DFT results

Ba2VO3 (space group C2/m) / rMS-RPBEl (remark: doubtful: it includes the strain energy of another functional's geometry) / formation energy per atom: -2.02 eV/atom
InAl3AsSb3 (space group R3m) / LDA / formation energy per atom: -0.19 eV/atom
tetragonal Co2NiAl (space group P4/mmm) / MACE-MPA-0 (machine-learned potential) / formation energy per atom: -0.25 eV/atom
monoclinic La3Ru2Ge3 (space group C2/m) / r²SCAN+SOC / formation energy per atom: -0.68 eV/atom
MnFeCo2As2 (space group Pmc21) / r2SCAN (remark: doubtful: it includes the strain energy of another functional's geometry) / formation energy per atom: -0.18 eV/atom
orthorhombic Hf3CoO (space group Cmcm) / PBEsol / formation energy per atom: -1.34 eV/atom
NbPtSe2Te2 (space group P-3m1) / rVV10 / formation energy per atom: -0.35 eV/atom
In2B2PAs3 (space group Cm) / r²SCAN+rVV10 (remark: doubtful: it includes the strain energy of another functional's geometry) / formation energy per atom: 0.09 eV/atom